Compound  Symmetry  Case  Theory  Remark  Formation energy E_f [eV]
Zr3TiNb2N6  P1  neutral O interstitial, 24-atom cell, from the pure elements  BLYP  doubtful: it includes the strain energy of another functional's geometry  0.8
tetragonal Sr-Ca-Au compound Sr₂CaAu₂  No. 127  neutral missing Au atom, vs. pure elements, 40 atoms/cell  r2SCAN+SOC  doubtful: it includes the strain energy of another functional's geometry  1.8